Co₅AgAl₆ (space group Cmmm) was studied in GGA-PBEsol, where its ΔHf equals -0.5 eV per atom.
CaV2O6 (space group P-31m) was studied in r²SCAN, where its ΔHf equals -2.8 eV per atom. In experiments on CaV2O6 (C2/m), the formation enthalpy is -2329.3 kJ/mol (single crystal, 298 K).
Within MACE-MPA-0 (machine-learned potential), GeO (space group Pmma) (remark: doubtful: it includes the strain energy of another functional's geometry) is found to have a ΔHf of -1.1 eV per atom. When GeO (phase not stated) is measured, the formation enthalpy is -262 kJ/mol (298 K).
Within DFT-LDA, Pt₄Co₄Al (space group I4/mmm) is found to have a ΔHf of -0.3 eV per atom.
Within GGA-PBEsol, Mn2Ag3Al (space group P4mm) is found to have a ΔHf of 0.2 eV per atom.
Within MACE-MPA-0 (machine-learned potential), Sr5Pt4 (space group C2/m) is found to have a ΔHf of -0.8 eV per atom.
Ta₅Sb (space group P6̄2m) was studied in GGA-PBEsol, where its ΔHf equals 0.2 eV per atom.
Within MACE-MPA-0 (machine-learned potential), CoCu6 (space group C2/m) is found to have a ΔHf of 0.1 eV per atom.
Ba₂SrBr₆ (space group P6̄2m) was studied in GGA-PBEsol, where its ΔHf equals -2.4 eV per atom.
Within optPBE-vdW, Y5O (space group R-3m) is found to have a ΔHf of -1.0 eV per atom.
CdSr2RhO5 (space group Immm) was studied in DFT-LDA, where its ΔHf equals -2.0 eV per atom.
Within DFT-LDA, ordered Ga₀.₅Al₀.₅Se (space group P6̄m2) is found to have a ΔHf of -0.6 eV per atom.